DFT results

OFR2 gives tin antimonide (Sn$_{3}$Sb$_{2}$) in P$\bar{3}$m1, no. 164 (remark: doubtful: it includes the strain energy of another functional's geometry) a formation energy of 0.14 eV per atom.
hybrid DFT (HSE06) gives the Ru-Sn compound RuSn in P2$_{1}$3, no. 198 a formation energy of -0.20 eV per atom.
SevenNet-0 (machine-learned potential) predicts that magnesium zinc oxide (Mg$_{6}$ZnO$_{7}$) in I4/mmm, no. 139 has a formation energy of -2.53 eV per atom.
DFT (PBEsol) gives In$_{4}$PAsSb$_{2}$ in R3m, no. 160 a formation energy of -0.10 eV per atom.
DFT (PBEsol) predicts that Cu6InSn in Fm-3m has a formation energy of 0.03 eV per atom.
rVV10 predicts that ordered GeS$_{0.25}$Se$_{1.75}$ in P3m1, no. 156 has a formation energy of -0.10 eV per atom.
hybrid DFT (HSE06) predicts that Ca$_{4}$TiSiO$_{8}$ in Cmmm, no. 65 has a formation energy of -3.14 eV per atom.
hybrid DFT (HSE06) predicts that the Ta-Pt compound TaPt$_{2}$ in I4/mmm, no. 139 has a formation energy of -0.94 eV per atom.
DFT (r2SCAN) predicts that Cd$_{3}$ZnSeTe$_{3}$ in Pmm2, no. 25 has a formation energy of -0.61 eV per atom.
DFT (LDA) predicts that the Y-Rh-Cu compound Y$_{2}$Rh$_{3}$Cu in R$\bar{3}$m, no. 166 has a formation energy of -0.65 eV per atom.
hybrid DFT (HSE06) predicts that the Pt-Cd-In compound Pt$_{9}$Cd$_{2}$In in P$\bar{3}$m1, no. 164 has a formation energy of -0.35 eV per atom.
DFT (PBEsol) gives the Ni-Al-Sn compound Ni$_{3}$Al$_{2}$Sn in P$\bar{3}$m1, no. 164 a formation energy of -0.45 eV per atom.
SCAN gives strontium gold zinc silicide (SrAuZnSi$_{2}$) in I$\bar{4}$m2, no. 119 a formation energy of -0.51 eV per atom.
PET-MAD-S 1.6 (machine-learned potential) predicts that the Ti-In compound Ti$_{5}$In in P4/mmm, no. 123 has a formation energy of -0.05 eV per atom.
DFT (r2SCAN) gives BaPdTe2 in I-4m2 a formation energy of -1.12 eV per atom.
revTPSS predicts that Cd$_{2}$ZnSeTe$_{2}$ in P3m1, no. 156 has a formation energy of -0.41 eV per atom.
SevenNet-l3i5 (machine-learned potential) predicts that Sn$_{2}$SiSe$_{6}$ in R$\bar{3}$, no. 148 (remark: doubtful: it includes the strain energy of another functional's geometry) has a formation energy of -0.30 eV per atom.
DFT (LDA) gives tetragonal KZn2AlO4 in I-42m, no. 121 a formation energy of -2.16 eV per atom.
DFT (LDA) predicts that the Ti-Pd compound TiPd$_{2}$ in I4/mmm, no. 139 has a formation energy of -0.65 eV per atom.
AM05 gives strontium hafnium sulfide (Sr$_{2}$HfS$_{4}$) in Pbam, no. 55 (remark: doubtful: it includes the strain energy of another functional's geometry) a formation energy of -1.83 eV per atom.
SOGGA gives Sc3TiZn4 in P4/mmm (remark: doubtful: it includes the strain energy of another functional's geometry) a formation energy of -0.31 eV per atom.
DFT (r2SCAN) predicts that Cd2PAt in I-42d has a formation energy of -0.44 eV per atom.
r2SCAN+D3(BJ)-ATM predicts that gold indium sulfide (AuInS$_{2}$) in Pmn2$_{1}$, no. 31 has a formation energy of -0.42 eV per atom.
DFT (r2SCAN) gives TaNb$_{2}$Ru$_{3}$Ni$_{3}$Cu$_{3}$ in P$\bar{1}$, no. 2 a formation energy of -0.19 eV per atom.